DFT results

RPBE+D3 predicts that a neutral missing Sb atom (site 3 of 3) in Al2AsSb (P1, no. 1) (24-atom supercell, elemental reference states) (remark: doubtful: it includes the strain energy of another functional's geometry) has a defect formation enthalpy ΔHf of 3.22 eV.
GGA-PBEsol predicts that a neutral missing O atom (3-fold site) in Al2InGaO6 (R3, no. 146) (40-atom supercell, elemental reference states) (remark: doubtful: the cell isn't fully relaxed) has a defect formation enthalpy ΔHf of 5.60 eV.
GGA-PBE predicts that a neutral missing Ge atom in Ge3N4 (I-43d, no. 220) (nitrogen-rich, 28 atoms/cell) has a defect formation enthalpy ΔHf of 7.66 eV.
GGA-PBEsol gives the neutral N interstitial in FeIr3 (Pm-3m, no. 221) (iron-rich, 32 atoms/cell) (remark: doubtful) a defect formation enthalpy ΔHf of 2.48 eV.
GGA-PBEsol predicts that a neutral missing Hf atom in HfZrN2 (P-6m2, no. 187) (36-atom supercell, elemental reference states) has a defect formation enthalpy ΔHf of 4.42 eV.
GGA-PBE gives a neutral S interstitial in Pb2SnS2Te (P3m1) (24-atom cell, from the pure elements) a defect formation enthalpy ΔHf of 1.37 eV.
SevenNet-l3i5 (machine-learned potential) predicts that a neutral missing N atom (next to 2 Al and 4 Sc) in Sc6InAlN8 (Pmmm, no. 47) (32-atom supercell, elemental reference states) has a defect formation enthalpy ΔHf of 3.14 eV.
r²SCAN predicts that a neutral missing N atom (site 2 of 4) in In3GaN4 (P3m1, no. 156) (32-atom supercell, elemental reference states) (remark: doubtful: it includes the strain energy of another functional's geometry) has a defect formation enthalpy ΔHf of 1.86 eV.
SevenNet-l3i5 (machine-learned potential) predicts that the neutral B interstitial in MoW2N3 (R32, no. 155) (24-atom supercell, elemental reference states) has a defect formation enthalpy ΔHf of 1.76 eV.
RPBE+D3 predicts that a neutral missing Cd atom (site 1 of 2) in Cd3ZnTe2Se2 (Cmm2, no. 35) (32-atom supercell, elemental reference states) (remark: doubtful: it includes the strain energy of another functional's geometry) has a defect formation enthalpy ΔHf of 2.69 eV.
PBE+D3 gives a neutral P vacancy (next to 3 Ga and 1 In) in InGaP2 (P3m1) (36-atom cell, from the pure elements) (remark: doubtful: it includes the strain energy of another functional's geometry) a defect formation enthalpy ΔHf of 2.59 eV.
PBE+D3(BJ) gives a neutral Al-on-Ga antisite (site 2 of 4) in GaAlAs2 (Cm, no. 8) (32-atom supercell, elemental reference states) (remark: doubtful: it includes the strain energy of another functional's geometry) a defect formation enthalpy ΔHf of -0.23 eV.